First-principles data

HSE06 run on HZO [Pc], Sr–N defect pair (Sr_Hf–N_O), polar orthorhombic phase, Hf and Zr in alternate (001) planes, charge 0, spin 1/2, on the O site with 2 Hf and 1 Zr at a mean 2.11 Å, about C1 symmetry, nucleus: Hf with 7 O at 1.99 to 2.64 Å and 1 N at 2.17 Å, 2.17 Å from the atom with the most spin (remark: the isotropic part lacks core polarization) finished: Hf-177 isotropic HFCC = -15.2 MHz, ¹⁷⁷Hf dipolar HFC A_dip (A∥ = A_iso + 2A_dip) = 0.89 MHz
HSE06 run on monoclinic hafnium dioxide [P2_1/c], Ta–Al defect pair (Ta_Hf–Al_Hf), charge -1, spin 1/2, about C1 symmetry, nucleus: Hf with 7 O at 2.03 to 2.25 Å, 3.38 Å from the atom with the most spin (remark: hardly checked against measurements for such a metal; the isotropic part lacks core polarization) finished: Hf-177 isotropic HFCC = 23.7 MHz, ¹⁷⁷Hf dipolar HFC A_dip (A∥ = A_iso + 2A_dip) = -0.48 MHz
r2SCAN on HSE06 geometries run on HfSiO4 [I41/amd], P on Si's site next to a vacancy of Hf, charge 0, spin 1/2, about C1 symmetry, nucleus: Hf with 8 O at 1.97 to 2.36 Å, 2.36 Å from the atom with the most spin (remark: this charge is never the stable one; the isotropic part lacks core polarization) finished: Hf-177 isotropic HFCC = -12.0 MHz, ¹⁷⁷Hf dipolar HFC A_dip (A∥ = A_iso + 2A_dip) = -0.54 MHz
PBEsol on HSE06 geometries run on hexagonal lanthanum(III) oxide [P-3m1], H–Hf defect pair (H_i–Hf_La), charge -1, spin 1/2, about Cs symmetry, nucleus: Hf with 5 O at 2.05 to 2.12 Å and 1 H at 2.10 Å, part of the defect, 4.13 Å from the atom with the most spin (remark: hardly checked against measurements for such a metal; a lower, rearranged state exists; the cell is far too small for this state; the isotropic part lacks core polarization) finished: Hf-177 isotropic HFCC = 12.3 MHz, ¹⁷⁷Hf dipolar HFC A_dip (A∥ = A_iso + 2A_dip) = 0.34 MHz